Simulation summary

Zr3TiF8 (R3m, No. 160) by RPA@r2SCAN -> energy of mixing from TiF2 and ZrF2 in the R3m structure 16.81 meV/atom